First-principles data

Calculations on Ba2BiO3I [R3, no. 146] with r2SCANh yield a calculated E_g^dir of 4.69 eV, a ρ of 5.00 g cm⁻³ and an energy relative to competing phases of 172 meV atom⁻¹. With DFT (r2SCAN), we obtain for Hf2SiTe2 [R-3m, no. 166] a calculated bandgap of 0.00 eV. Calculations on IrTeI [F-43m, no. 216] with r2SCAN+D3 yield a ρ of 8.42 g cm⁻³ and an energy relative to competing phases of 40 meV atom⁻¹. With DFT (PBE), we obtain for ArCrI3 [P63/mmc, no. 194] a calculated bandgap of 1.37 eV.